Computed values

| Formula | Space group | Case | Theory | Remark | Result |
|---|---|---|---|---|---|
| 6-atom Cu nanocluster on the CH3-capped Si(111) surface, one CH3 per top Si atom | - | adsorbed without reacting with the surface | DFT-PBEsol | the same calculation in r2SCAN+rVV10 missed its lab check | energy of the heaped or upright form less the flat-lying form -0.44 eV |
| PZT 50/50 | R3m, no. 160 | Sb_Zr center, under the most favourable growth conditions for the dopant, Δμ_Sb = -0.06 eV and Δμ_Zr = -6.37 eV relative to the elemental phases | r2SCAN with HSE06 band edges | not checked against measurements | energy of formation for net charge +1 with the electron chemical potential at the VBM -1.90 eV; formation energy with the Fermi level at midgap 0.04 eV |
| hydroxyl-covered (0001) face of alpha-Al2O3 bearing 15.3 bridged OH groups per square nanometre | - | C atom (in C6H17HfN2O; bonded to 2 H, N and C; one of 2 alike) of the adsorbed product of the step O-Hf(NEtMe)3* + H2O → O-Hf(NEtMe)2(OH)* + HNEtMe (earlier: Hf(NEtMe)4 binds at O-H and loses NEtMe as HNEtMe), at a coverage of 0.73/nm² | HSE06 ΔSCF on r2SCAN+rVV10 geometries | its lab check passed, but had no case like this; the product may have lower forms | BE(C 1s) relative to E_vac of the surface prior to adsorption (single-line experimental calibration) 289.51 eV |
| β-Si3N4(0001) with 6.0 NH2 and 6.0 NH per nm² | - | band of the scissor of NH2 bonded to Si (6 modes per cell) at the reacting site before the step N-MoF5* + N2H4 → N-MoF4(NHNH2)* + HF (earlier: MoF6 binds at N-H and loses F as HF; one surface proton had also moved), 1.5 nm² cell | DFT-PBEsol | such values missed their lab check in r2SCAN+rVV10 | intensity-weighted band center in the harmonic approximation 1462 cm-1 |